DFT results

Task: estimate the r2SCAN result for La8Co2Pt3 (space group C2/m).
Answer: DOS at E$_{F}$ with SOC 0.79 per eV per atom and E$_{coh}$ with spin-orbit coupling 4.80 eV/atom

Q: What does r2SCAN+U+rVV10 give for HgMnCl4 (space group R-3m)?
A: The average manganese spin moment with its induced spin polarisation included is 5 μ_B.

Q: What does r2SCAN give for KThCl5 (space group C2/c)?
A: The non-SOC r2SCAN band gap is 4.85 eV.

Task: estimate the r2SCAN result for CsNaC$_{2}$ (space group Pbcm).
Answer: single-crystal elastic constant C11 33.0 GPa, single-crystal elastic constant C12 23.2 GPa, single-crystal elastic constant C13 13.7 GPa, single-crystal elastic constant C22 36.3 GPa, single-crystal elastic constant C23 11.7 GPa and single-crystal elastic constant C33 40.2 GPa

Task: estimate the r2SCAN result for Ti$_{2}$VC$_{2}$ (space group Cmcm).
Answer: ΔH$_{f}$ -0.72 eV/atom

Q: What does HSE06 give for NaFe2Mo3O12 (space group P-1)?
A: The maximum absolute site-projected moment within Fe spheres is 4.03 μ_B and the maximum absolute site-projected moment within O spheres is 0.11 μ_B.

Q: What does HSE06 give for RbLiOs$_{2}$O$_{8}$ (space group C2/m)?
A: The calculated direct gap E$_{g}$^dir is 1.75 eV.

Task: estimate the r2SCAN result for MgPtGa$_{2}$ (space group Cmcm).
Answer: mean Bader charge on magnesium atoms 1.62 e, mean Bader charge on platinum atoms -1.97 e and mean Bader charge on gallium atoms 0.18 e

Task: estimate the r2SCAN+rVV10 result for Rb$_{4}$TeI$_{7}$ (space group C2/m).
Answer: average Bader volume of Rb 30.8 Å³, average Bader volume of Te 40.2 Å³ and average Bader volume of I 54.2 Å³

Q: What does r2SCAN give for Sc$_{8}$PdCu$_{2}$ (space group C2/m)?
A: The average Bader volume of Sc is 14.8 Å³, the average Bader volume of Pd is 40.3 Å³ and the average Bader volume of Cu is 34.0 Å³.

Q: What does r2SCAN+rVV10 shifted to the HSE06 gap give for Rb$_{2}$BaCaCl$_{6}$ (space group P2$_{1}$/c)?
A: The long-wavelength refractive index is 1.62, the high-frequency relative permittivity is 2.61, the n(589 nm) is 1.64, the optical anisotropy Δn in the long-wavelength limit is 0.004, the birefringence value (Δn) at λ = 589 nm is 0.004 and the reciprocal dispersive power is 47.

Task: estimate the r2SCAN result for Sc3PdZn2 (space group P-3m1).
Answer: energy width ΔE of the hyperbolic window 0.00 eV and average imaginary part of the interband relative permittivity (800–2500 nm) 21

Task: estimate the r2SCAN result for Ti$_{2}$FePdPt$_{2}$Al$_{2}$ (space group P-4m2).
Answer: electron occupation of the 3d subshell per titanium atom 2.8, occupied Ti 3d band center relative to the Fermi level -2.68 eV, electron occupation of the 3d subshell per iron atom 6.9, occupied Fe 3d band center relative to the Fermi level -2.01 eV, electron occupation of the 4d subshell per palladium atom 9.3 and occupied Pd 4d band center relative to the Fermi level -3.94 eV

Q: What does HSE06 give for RbBiMnCl6 (space group P-31c)?
A: The calculated direct gap E$_{g}$^dir is 4.77 eV and the calculated band gap including spin-orbit coupling is 3.75 eV.

Task: estimate the r2SCAN result for Rb2CdP2O7 (space group P21/c).
Answer: ΔE(VB1–VB2) 0.00 eV

Task: estimate the r2SCAN result for SrCaAl$_{2}$ (space group Cmcm).
Answer: magnitude of e²qQ/h at the Ca site 0.620 MHz, max. NQR freq. (Ca) 0.132 MHz, principal component of the electric field gradient at the aluminum site 1.80 ×10²¹ V/m², η of the EFG at Al 0.08, magnitude of e²qQ/h at the Al site 6.38 MHz and max. NQR freq. (Al) 1.91 MHz

Task: estimate the r2SCAN result for TlSmMo$_{2}$O$_{8}$ (space group P4/nnc).
Answer: conduction-band density-of-states effective mass 2.2 m₀, electron effective density of states (Nc) at 300 K 8e+19 cm⁻³, gap to the next-higher conduction band 0.00 eV, hole eff. mass 2.3 m₀, hole density-of-states effective mass 4.6 m₀ and effective DOS N$_{v}$ (T = 300 K) 2.5e+20 cm⁻³

Task: estimate the r2SCAN result for Fe$_{2}$CoIr$_{5}$ (space group I4/mmm).
Answer: magnitude of m$_{s}$(Fe) with SOC 3.13 μ_B and magnitude of m$_{s}$(Co) with SOC 2.02 μ_B

Q: What does r2SCAN+U give for Sr3Fe3SbSi2O14 (space group P321)?
A: The single-crystal elastic constant C11 is 133 GPa, the single-crystal elastic constant C12 is 81.2 GPa, the single-crystal elastic constant C13 is 76.4 GPa, the single-crystal elastic constant C33 is 196 GPa, the single-crystal elastic constant C44 is 41.7 GPa and the single-crystal elastic constant C14 is -8.8 GPa.

Q: What does r2SCAN give for RbNaMgP$_{2}$O$_{7}$ (space group Pna2$_{1}$)?
A: The energy above the convex hull is 0.0 meV/atom, the atomisation energy per atom is 5.13 eV/atom and the crystallographic density D$_{x}$ is 2.83 g/cm^3.

Q: What does r2SCAN give for LiCuNpO$_{4}$ (space group Imma)?
A: The cell volume per atom is 12.7 Å3/atom.

Task: estimate the r2SCAN+rVV10 result for K$_{2}$CuBr$_{2}$Cl (space group Cmcm).
Answer: cell volume per atom 30.5 Å3/atom

Q: What does r2SCAN give for BaRh$_{2}$Sn$_{2}$ (space group P4/nmm)?
A: The ρλ along the worst axis is 77.6 ×10⁻¹⁶ Ω m².

Q: What does r2SCAN+rVV10 give for Ba$_{2}$CuAu$_{3}$Bi$_{4}$ (space group P-4m2)?
A: The real part of the dielectric constant at a wavelength of 633 nm is 2.7 and the imaginary relative permittivity (2nk) at 633 nm is 18.